Calculated properties

[r2SCAN+rVV10 with HSE06 band edges] rhombohedral Fe2O3(0001) on top of rhombohedral Cr2O3(0001): VBO (film relative to the substrate) = -0.36 eV, CBO (film relative to the substrate) = -1.46 eV
[r2SCAN+rVV10 with dielectric-dependent hybrid r2SCAN band edges] F-43m GaSb(110) on I-42d CuAlTe2(110): VBO (film relative to the substrate) = 0.71 eV
[r2SCAN+rVV10 with HSE06 band edges] triclinic HfZrO4(001) [baddeleyite (001)] on top of orthorhombic Rb2S3(010): VBO (film relative to the substrate) = -2.16 eV, CBO (film relative to the substrate) = 0.82 eV
[r2SCAN+rVV10 with HSE06 band edges] hexagonal SrAgP(10-12) on top of tetragonal Ca4As2O(001): VBO (film relative to the substrate) = 1.38 eV, CBO (film relative to the substrate) = 0.46 eV
[r2SCAN+rVV10 with HSE06 band edges] hexagonal InGaO3(11-20) on top of cubic MgO(100): VBO (film relative to the substrate) = -0.24 eV, CBO (film relative to the substrate) = -3.63 eV
[r2SCAN+rVV10] tetragonal Ga2AsP(100) [zincblende (110)] on top of tetragonal CuInS2(110) (remark: not checked against measurements): VBO (film relative to the substrate) = -0.04 eV, CBO (film relative to the substrate) = 1.00 eV
[r2SCAN+rVV10 with HSE06 band edges] tetragonal AgInTe2(001) on top of tetragonal HgCdTe2(001) [zincblende (100)] (remark: not checked against measurements): VBO (film relative to the substrate) = 0.13 eV, CBO (film relative to the substrate) = 0.49 eV
[r2SCAN+rVV10 with HSE06 band edges] rhombohedral Sr2NBr(0001) on top of cubic CdTe(110): VBO (film relative to the substrate) = -0.10 eV, CBO (film relative to the substrate) = 1.49 eV
[r2SCAN+rVV10 with HSE06 band edges] tetragonal AgGaTe2(101) on top of trigonal Si3N4(10-10): VBO (film relative to the substrate) = 1.35 eV, CBO (film relative to the substrate) = -3.73 eV
[r2SCAN+rVV10 with HSE06 band edges] hexagonal CaAgP(0001) on top of hexagonal Sc2O2S(0001): VBO (film relative to the substrate) = 3.15 eV, CBO (film relative to the substrate) = 0.05 eV
[r2SCAN+rVV10 with HSE06 band edges] orthorhombic CaTiO3(010) on top of rhombohedral LiCoO2(10-14): VBO (film relative to the substrate) = -0.84 eV, CBO (film relative to the substrate) = -1.17 eV
[r2SCAN+rVV10 with HSE06 band edges] tetragonal LaOF(100) on top of orthorhombic Si2CN4(100): VBO (film relative to the substrate) = -0.74 eV, CBO (film relative to the substrate) = -0.12 eV
[r2SCAN+rVV10 with HSE06 band edges] cubic InAs(100) on top of cubic ZnTe(100), coincidence cell 2: VBO (film relative to the substrate) = -0.14 eV
[r2SCAN+rVV10 with HSE06 band edges] cubic ZnFe2O4(100) on top of orthorhombic Sr3Sn2O7(100): VBO (film relative to the substrate) = 0.05 eV, CBO (film relative to the substrate) = -1.19 eV
[r2SCAN+rVV10 with HSE06 band edges] hexagonal GaS(0001) on top of tetragonal KrF2(101): VBO (film relative to the substrate) = 3.78 eV, CBO (film relative to the substrate) = 1.42 eV
[r2SCAN+rVV10 with HSE06 band edges] orthorhombic RuSb2(110) on top of tetragonal InGaP2(112) [zincblende (110)]: VBO (film relative to the substrate) = 0.14 eV, CBO (film relative to the substrate) = -1.12 eV